{"compound": "Cs1 S8 Sb5", "space_group": "Cm", "method": "an optimally tuned hybrid (PBE-based, with a spin-orbit correction)", "offset of the lowest direct gap above the band gap, calculated with the optimally tuned hybrid [eV]": 0.04}
{"compound": "spinel Mg2GeO4", "method": "an optimally tuned hybrid (PBE-based, with a spin-orbit correction)", "offset of the lowest direct gap above the band gap, calculated with the optimally tuned hybrid [eV]": 0.00}
{"compound": "Al1 As2 K2 Na1", "space_group": "Ibam", "method": "an optimally tuned hybrid (PBE-based, with a spin-orbit correction)", "offset of the lowest direct gap above the band gap, calculated with the optimally tuned hybrid [eV]": 0.14}
{"compound": "Al1 As1 Se1 Zn1", "space_group": "Pmm2", "method": "an optimally tuned hybrid (PBE-based, with a spin-orbit correction)", "offset of the lowest direct gap above the band gap, calculated with the optimally tuned hybrid [eV]": 0.00}
{"compound": "Mo1 O6 Rb1 Sb1", "space_group": "Ima2", "method": "an optimally tuned hybrid (PBE-based, with a spin-orbit correction)", "offset of the lowest direct gap above the band gap, calculated with the optimally tuned hybrid [eV]": 0.03}
{"compound": "Cu2 Mg1 S2 Se2 Si1", "space_group": "C2", "method": "an optimally tuned hybrid (PBE-based, with a spin-orbit correction)", "offset of the lowest direct gap above the band gap, calculated with the optimally tuned hybrid [eV]": 0.00}
{"compound": "HfNF", "space_group": "P21/c", "method": "an optimally tuned hybrid (PBE-based, with a spin-orbit correction)", "offset of the lowest direct gap above the band gap, calculated with the optimally tuned hybrid [eV]": 0.44}
{"compound": "Mg3TeSe2", "space_group": "Cc", "method": "an optimally tuned hybrid (PBE-based, with a spin-orbit correction)", "offset of the lowest direct gap above the band gap, calculated with the optimally tuned hybrid [eV]": 0.00}
{"compound": "Nb2 O4 Sr1", "space_group": "Pbcm", "method": "an optimally tuned hybrid (PBE-based, with a spin-orbit correction)", "offset of the lowest direct gap above the band gap, calculated with the optimally tuned hybrid [eV]": 0.32}
{"compound": "AgGaSnSe4", "space_group": "I-4", "method": "an optimally tuned hybrid (PBE-based, with a spin-orbit correction)", "offset of the lowest direct gap above the band gap, calculated with the optimally tuned hybrid [eV]": 0.00}
{"compound": "Ag1 Al1 Cd1 Te3", "space_group": "Cc", "method": "an optimally tuned hybrid (PBE-based, with a spin-orbit correction)", "offset of the lowest direct gap above the band gap, calculated with the optimally tuned hybrid [eV]": 0.00}
{"compound": "B1 P1 Si2", "space_group": "I-42d", "method": "an optimally tuned hybrid (PBE-based)", "offset of the lowest direct gap above the band gap, calculated with the optimally tuned hybrid [eV]": 0.00, "tuned percentage of short-range HF exchange [%]": 19.6, "Wannier spread Ω of the orbital used for tuning [Å²]": 1.90}
{"compound": "As2 Ba3 O8", "space_group": "R-3m", "method": "an optimally tuned hybrid (PBE-based, with a spin-orbit correction)", "offset of the lowest direct gap above the band gap, calculated with the optimally tuned hybrid [eV]": 0.22}
{"compound": "trigonal ZrMo2O8", "space_group": "P-31c", "method": "an optimally tuned hybrid (PBE-based, with a spin-orbit correction)", "offset of the lowest direct gap above the band gap, calculated with the optimally tuned hybrid [eV]": 0.07}
{"compound": "In2 Te4 Zn1", "space_group": "I-4", "method": "an optimally tuned hybrid (PBE-based, with a spin-orbit correction)", "offset of the lowest direct gap above the band gap, calculated with the optimally tuned hybrid [eV]": 0.00}
{"compound": "O4 Ta1 Tm1", "space_group": "P2/c", "method": "an optimally tuned hybrid (PBE-based)", "remark": "4f levels left out", "offset of the lowest direct gap above the band gap, calculated with the optimally tuned hybrid [eV]": 0.40, "tuned percentage of short-range HF exchange [%]": 25.5, "Wannier spread Ω of the orbital used for tuning [Å²]": 1.11}
{"compound": "Cu2 S2 Se2 Si1 Zn1", "space_group": "C2", "method": "an optimally tuned hybrid (PBE-based, with a spin-orbit correction)", "offset of the lowest direct gap above the band gap, calculated with the optimally tuned hybrid [eV]": 0.00}
{"compound": "wurtzite-stannite Cu2HgSiS4", "method": "an optimally tuned hybrid (PBE-based, with a spin-orbit correction)", "offset of the lowest direct gap above the band gap, calculated with the optimally tuned hybrid [eV]": 0.00}
{"compound": "C5A3 (Ca5Al6O14)", "method": "an optimally tuned hybrid (PBE-based)", "offset of the lowest direct gap above the band gap, calculated with the optimally tuned hybrid [eV]": 0.01, "tuned percentage of short-range HF exchange [%]": 33.4, "Wannier spread Ω of the orbital used for tuning [Å²]": 1.03}
{"compound": "Na3AlAs2", "space_group": "Ibam", "method": "an optimally tuned hybrid (PBE-based, with a spin-orbit correction)", "offset of the lowest direct gap above the band gap, calculated with the optimally tuned hybrid [eV]": 0.08}
{"compound": "Nb1 O5 P1", "space_group": "P4/n", "method": "an optimally tuned hybrid (PBE-based, with a spin-orbit correction)", "offset of the lowest direct gap above the band gap, calculated with the optimally tuned hybrid [eV]": 0.24}
{"compound": "HgZnS2", "space_group": "R3m", "method": "an optimally tuned hybrid (PBE-based, with a spin-orbit correction)", "offset of the lowest direct gap above the band gap, calculated with the optimally tuned hybrid [eV]": 0.00}
{"compound": "Mg1 O5 Zn4", "space_group": "Cmc21", "method": "an optimally tuned hybrid (PBE-based, with a spin-orbit correction)", "offset of the lowest direct gap above the band gap, calculated with the optimally tuned hybrid [eV]": 0.00}
{"compound": "Hg1 Mg2 Se4 Zn1", "space_group": "I-42m", "method": "an optimally tuned hybrid (PBE-based, with a spin-orbit correction)", "offset of the lowest direct gap above the band gap, calculated with the optimally tuned hybrid [eV]": 0.00}